Computed values

Within PET-OMAD-S (machine-learned potential), Cd₇S₂Se₂Te₃ (space group C2/m, no. 12) is found to have a G_Hill of 26.80 GPa, a Hill Young's modulus E_H of 69.92 GPa, a ν (Hill average) of 0.305, a polycrystalline longitudinal sound velocity of 3.693 km/s, a polycrystalline shear wave velocity of 1.958 km/s and an elastic-constant Debye temperature T_D of 227.1 K.
Within MACE-MPA-0 (machine-learned potential), Ti₃TaIn₂ (space group P4/mmm, no. 123) (at 10 GPa) is found to have an atomic volume of 17.5 A^3/atom.
TiNbWCu (space group Pmmm, no. 47) was studied in PBEsol, where its atomic volume equals 15.2 A^3/atom.
Within GLLB-SC, Cd₄Zn₂Se₂Te₃S (space group P1, no. 1) (-1% isotropic strain within the (100) plane) is found to have a calculated minimum direct energy gap of 1.441 eV.